DFT results

| Crystal | Space group | System | Theory | Mean atomic volume [A^3/atom] |
|---|---|---|---|---|
| Cd2Si2S3Te3 | C2/m | - | rev-vdW-DF2 | 23.7 |
| Zn2NiO3 | P-3m1 | (0001) biaxial strain, ε = -3% | PET-OMat-S (machine-learned potential) | 9.6 |